DFT results

| Formula | Symmetry | Theory | States at the Fermi level per eV per atom of its element (La 5d) | States at the Fermi level per eV per atom of its element (La 4f) | States at the Fermi level per eV per atom of its element (Ag 4d) | States at the Fermi level per eV per atom of its element (Pb 6s) | States at the Fermi level per eV per atom of its element (Pb 6p) |
|---|---|---|---|---|---|---|---|
| LaAgPb | P6<sub>3</sub>mc, hexagonal | r2SCAN | 0.15 | 0.011 | 0.010 | 0.001 | 0.038 |